First-principles data

hafnia in No. 29, complex formed by a silicon-for-hafnium substitution and a titanium-for-hafnium substitution | PBE0 | transition level above valence band (+1/0) 1.24 eV | transition level above valence band (0/-1) 4.28 eV | transition level above valence band (-1/-2) 5.53 eV | transition level above valence band (-2/-3) 5.61 eV
La₃ZnGaSe₇ in No. 173, aluminum-for-zinc substitution | hybrid DFT (HSE06) | transition level above valence band (+1/0) 1.36 eV | transition level below conduction band (+1/0) 1.09 eV | transition level above valence band (0/-1) 1.75 eV | transition level below conduction band (0/-1) 0.70 eV
Cu₂Al₂Te₃S in No. 5, magnesium-for-aluminum substitution | hybrid DFT (HSE06) | transition level above valence band (0/-1) 0.06 eV | transition level below conduction band (0/-1) 2.00 eV
tetragonal rutile tin dioxide, complex formed by a fluorine-for-oxygen substitution and an indium-for-tin substitution | hybrid DFT (HSE06) | transition level above valence band (+1/0) 0.25 eV | transition level below conduction band (+1/0) 2.60 eV
CaAgSbTe3 in P21/m, Sr on Ag's site | r2SCAN+rVV10 with HSE06 band edges | transition level above valence band (+1/-1) 0.97 eV | transition level below conduction band (+1/-1) 0.24 eV
HgCdS2 in Pna21, Hg vacancy | r2SCAN+rVV10 with HSE06 band edges (remark: further charges may be stable) | transition level above valence band (+2/0) 0.62 eV | transition level below conduction band (+2/0) 0.71 eV | transition level above valence band (0/-2) 0.64 eV | transition level below conduction band (0/-2) 0.68 eV
chalcopyrite silver aluminum telluride, antimony-for-tellurium substitution | hybrid DFT (HSE06) | transition level above valence band (0/-1) 0.65 eV | transition level below conduction band (0/-1) 1.46 eV
Ag2Ga2Te3Se in C2, Te vacancy, site 2a at 0 0.71 0 | r2SCAN+rVV10 with HSE06 band edges (remark: further charges may be stable) | transition level above valence band (+2/0) 0.27 eV | transition level below conduction band (+2/0) 0.99 eV | transition level above valence band (0/-2) 0.72 eV | transition level below conduction band (0/-2) 0.54 eV